Formula, Symmetry, Functional, Electronic density of states near the Fermi level (within about 0.2 eV) [states/eV per atom]
YCuAl, P-62m, HSE06 hybrid DFT, 0.380
B82-Zr2Al, P63/mmc, HSE06 hybrid DFT, 0.743